Na3Mn2Ag2O6 in P-31m / DFT-r2SCAN / largest single-site spin moment (m_max) 3.480 μB
MnLa₂Ba₂O₆ in #139 / rSCAN / largest single-site spin moment (m_max) 3.935 μB